DFT results

Zr₂NiRh (space group P2₁/m, No. 11) by DFT (r2SCAN) (remark: metallic, and in good metals electrons carry most of the heat) => B/G 4.14, longitudinal sound velocity 5.01 km s⁻¹, S-wave velocity V_S 2.14 km s⁻¹, average sound speed v_avg 2.42 km s⁻¹, Debye temperature 278 K, κ_L,min 0.77 W/mK
C₃₀H₃₂N₂O₂S₂Si₂ (space group P-1, No. 2) by r²SCAN+rVV10 => hole effective mass m_h* at 32° to the [1−10] axis 4.2 mₑ, hole effective mass m_h* at 23° to the [110] axis 12 mₑ, effective mass of holes at 16° to the c-axis 35 mₑ